PBE0-D3(BJ)/SMD//B3LYP-D4 predicts that the aqueous cleavage of the Y-O bond of Y(OH)2(H2O)-OY(OH)2(H2O) (a cluster model of Y2O3) by HF2⁻ (3 further explicit waters, etchant at 1 mol/L, a path on which the metal first binds the new group) (remark: this method missed its lab check; includes the metal's uptake of water; the metal may hold too few waters; forms with a further bridge, which can be much lower, were left out) has a ΔG‡(TS1) vs. separated reactants (Y–F formation, 25 °C) of -44.8 kJ mol⁻¹ and a ΔG‡(TS2) with respect to the separated reactants for Y–F bond formation at 25 °C of -67.4 kJ mol⁻¹.
r²SCAN-D4/SMD//B3LYP-D4 predicts that neutral Ge–Si bond hydrolysis in GeH2(SiH3)–SiH3 (SiGe cluster model) in water (direct mechanism in pure water, no adduct, 4 extra explicit H2O) (remark: this method missed its lab check; a structure keeps a stray imaginary mode) has a Gibbs energy of the first transition state relative to the separated reactants (2 Ge-O bonds form and Ge-Si breaks, 25 °C) of 199.5 kJ/mol.
ωB97M-V/SMD//B3LYP-D4 gives the aqueous oxidation of the Si-H bond of Si(OSiH3)2(SiH3)-H (a cluster model of silicon's native oxide) by ClO⁻ (3 further explicit waters, etchant at 1 mol/L, multistep oxidation) (remark: this method missed its lab check; no saddle was found, so a constrained structure stands in for it; in ωB97M-V/SMD it lies below a neighboring minimum, so is no barrier from that side) a ΔG‡(TS1) vs. separated reactants (Si–O formation, 25 °C) of 30.2 kJ mol⁻¹.
ωB97M-V/SMD//B3LYP-D4 gives the aqueous cleavage of the Si-O bond of Si(OSiH3)2(O⁻)-OSiH3 (a cluster model of SiO2 in an alkali) by water (helped by H3PO4) (explicit solvation by 3 further H2O, 1 mol dm⁻³ etchant, by an associative mechanism) (remark: this method missed its lab check; in ωB97M-V/SMD it lies below a neighboring minimum, so is no barrier from that side) a ΔG‡(TS1) vs. separated reactants (Si–O formation, 25 °C) of -4.0 kJ mol⁻¹ and a Gibbs free energy change at 25 °C from the isolated reactants to the third transition state (transfer of hydrogen) of -2.2 kJ mol⁻¹.
ωB97M-V/SMD//B3LYP-D4 predicts that the aqueous cleavage of the Si-Si bond of SiF3-Si(OH)3 (a cluster model of silicon) by F⁻ (3 further explicit waters, etchant at 1 mol/L, associative path) (remark: this method missed its lab check) has a ΔG‡(TS1) vs. separated reactants (Si–F formation, 25 °C) of 3.8 kJ mol⁻¹, a Gibbs energy change from the separated reactants to the first intermediate (adduct) at 25 °C of -37.1 kJ mol⁻¹, a G_rel of the second TS (H transfer and Si–O bond formation, 25 °C, zero at the isolated reactants) of 30.4 kJ mol⁻¹, a ΔG of the second intermediate vs. separated reactants (adduct, 25 °C) of 25.7 kJ mol⁻¹, a relative free energy of TS3 with respect to the isolated reactants (Si-Si bond scission, at 25 °C) of 52.8 kJ mol⁻¹ and a ΔG(isolated reactants → IM3) at 25 °C (bond broken and new group on the center in IM3) of 24.9 kJ mol⁻¹.
PBE0-D3(BJ)/SMD//B3LYP-D4 predicts that the aqueous cleavage of the Si-H bond of Si-H at a corner of a ten-atom cage cut from silicon and capped with H, as on a (111) face (a cluster model of silicon) by water (helped by H3PO4) (explicit solvation by 3 further H2O, 1 mol dm⁻³ etchant, by an associative mechanism) (remark: this method missed its lab check; in ωB97M-V/SMD it lies below a neighboring minimum, so is no barrier from that side) has a ΔG_TS1 referenced to the separate reactants (Si–O bond making and H transfer, T = 25 °C) of 134.9 kJ mol⁻¹.
DLPNO-CCSD(T)/CBS//B3LYP-D4 plus ωB97M-V/SMD solvation gives the aqueous cleavage of the Si-Si bond of SiF3-SiH2BH3⁻ (a cluster model of boron-doped silicon) by OH⁻ (3 further explicit waters, etchant at 1 mol/L, associative path) (remark: this method missed its lab check; no saddle was found, so a constrained structure stands in for it; continuum solvation is poor at so high a charge) a ΔG_TS1 referenced to the separate reactants (Si–O bond making and H transfer, T = 25 °C) of 41.2 kJ mol⁻¹.
PBE0-D3(BJ)/SMD//B3LYP-D4 gives the aqueous cleavage of the Ge-O bond of Ge(GeH3)3-OGeH3 (a cluster model of germanium's native oxide) by HF with H3O⁺ (3 additional explicit water molecules, 1 M preassociated etchant, associative pathway) (remark: this method missed its lab check) a ΔG_TS1 referenced to the separate reactants (Ge–F bond making and H transfer, T = 25 °C) of 20.7 kJ mol⁻¹, a Gibbs free energy of the intermediate (adduct) relative to the separated reactants at 25 °C of 10.6 kJ mol⁻¹ and a Gibbs free energy change from the separated reactants to the product complex at 25 °C of -2.0 kJ mol⁻¹.
PBE0-D3(BJ)/SMD//B3LYP-D4 predicts that rupture of the Si-N bond between SiF2 and NH in ring SiF2NH(SiH2NH) (cluster model of silicon nitride) by HF with H3O⁺ in water (3 additional explicit water molecules, 1 M preassociated etchant, associative pathway) (remark: this method missed its lab check; in ωB97M-V/SMD it lies below a neighboring minimum, so is no barrier from that side) has a ΔG_TS1 referenced to the separate reactants (Si–F bond making and H transfer, T = 25 °C) of 28.9 kJ mol⁻¹.
PBE0-D3(BJ)/SMD//B3LYP-D4 predicts that the aqueous cleavage of the Si-N bond of Si(NHSiH3)(NH2)2-NH2 (a cluster model of silicon nitride) by acid hydrolysis with H3O⁺ (3 further explicit waters, etchant at 1 mol/L, associative path) (remark: this method missed its lab check) has a ΔG‡(TS1) vs. separated reactants (Si–O formation, 25 °C) of -8.1 kJ mol⁻¹, a Gibbs energy change from the separated reactants to the first intermediate (adduct) at 25 °C of -21.3 kJ mol⁻¹, a ΔG of the second intermediate vs. separated reactants (adduct, 25 °C) of -13.9 kJ mol⁻¹, a free energy of adduct intermediate IM3 with respect to the isolated reactants at 25 °C of -7.6 kJ mol⁻¹ and a ΔG(INT4) vs. separated reactants (adduct, 25 °C) of -77.2 kJ mol⁻¹.